Within r²SCAN, Y2SnGe2 (P4/mbm) is found to have an imaginary dielectric function ε_2 (interband only) at 3 eV of 18 and an imaginary dielectric function ε_2 (interband only) at 5 eV of 9.2.
Sc4Pd3Ga16 (P4/mmm) was studied in r²SCAN, where its shortest Pd–Ga distance equals 2.46 Å, its d_NN(Ga–Ga) equals 2.55 Å and its shortest Sc–Ga distance equals 2.90 Å.
Within r²SCAN, CeUN2H (P4/nmm) is found to have a Ce-projected spin moment magnitude from a calculation with spin-orbit coupling of 0.74 μB, a U-projected spin moment magnitude from a calculation with spin-orbit coupling of 1.17 μB and a net spin moment μ_S from a spin-orbit calculation of 2.58 μB per formula unit.
Within HSE06, CsNa4Ag3F12 (Im-3) is found to have a size of the largest magnetic moment inside any silver atomic sphere of 0.42 μB.
GdCo3Ga2 (P6/mmm) was studied in r²SCAN, where its number of 4s electrons per gallium atom in filled states equals 1.1, its normalized first moment of the occupied Ga 4s projected density of states about E_F equals -7.34 eV, its number of 4p electrons per gallium atom in filled states equals 2.4 and its normalized first moment of the occupied Ga 4p projected density of states about E_F equals -3.64 eV.
Within r²SCAN, AuAlS2 (C2) is found to have a calculated band gap of 1.91 eV.
Cu2MgSe2 (P21) was studied in r²SCAN, where its formation enthalpy equals -0.58 eV/atom.
Within r²SCAN shifted to the HSE06 gap, CoRhTiSe4 (Cm) is found to have a refractive index in the long-wavelength limit of 4.56, an electronic part of the relative permittivity (ε_el) of 20.8, a refractive index at 589 nm of 4.05, a long-wavelength birefringence of 0.305, a birefringence at 589 nm of 0.601 and a photon energy hν at the 1 per micron onset of direct absorption of 0.79 eV.
Rb2TlNpCl6 (P21/c) was studied in r²SCAN+U, where its average volume per atom equals 34.9 Å3/atom.
CsYVCl6 (P312) was studied in r²SCAN+U+rVV10 shifted to the HSE06 gap, where its photon energy hν at the 1 per micron onset of direct absorption equals 4.35 eV, its calculated absorption onset energy minus bandgap equals 0.20 eV, its photon energy hν at the 10 per micron onset of direct absorption equals 6.89 eV, its direct-transition absorption coefficient α(589 nm) equals 0.00 per μm and its theoretical maximum power conversion efficiency of a 0.5 μm thick solar cell from direct absorption equals 0.0 %.
NaAuF5 (P-1) was studied in r²SCAN, where its EFG V_zz (Na) equals 0.63 ×10²¹ V/m², its η_Q(Na) equals 0.19, its Na quadrupolar coupling magnitude equals 1.58 MHz and its frequency of the uppermost Na NQR line equals 0.793 MHz.
La8CoGa2 (C2/m) was studied in r²SCAN, where its local magnetic moment on Co equals 1.41 μB.
Within r²SCAN, Y5ZrRu6 (Immm) is found to have an imaginary dielectric function ε_2 (interband only) at 0.5 eV of 29, an imaginary dielectric function ε_2 (interband only) at 0.75 eV of 12, an imaginary dielectric function ε_2 (interband only) at 1 eV of 6.0, an imaginary dielectric function ε_2 (interband only) at 1.25 eV of 9.2, an imaginary dielectric function ε_2 (interband only) at 1.5 eV of 9.9 and an imaginary dielectric function ε_2 (interband only) at 2 eV of 14.
MnFeCrO4 (P4122) was studied in r²SCAN+U, where its average Bader volume of Mn equals 11.7 Å^3, its average Bader volume of Fe equals 7.7 Å^3, its average Bader volume of Cr equals 7.7 Å^3 and its average Bader volume of O equals 12.4 Å^3.
Within r²SCAN, La2MgCu4Si3 (P-4m2) is found to have an average Bader volume of La of 21.3 Å^3, an average Bader volume of Mg of 6.4 Å^3, an average Bader volume of Cu of 17.1 Å^3 and an average Bader volume of Si of 20.2 Å^3.
Within r²SCAN, SrIr4Si2 (P42/mnm) is found to have a reflectivity (450 nm) of 57 %, a reflectivity (550 nm) of 51 %, a reflectivity (633 nm) of 51 % and a reflectivity (650 nm) of 51 %.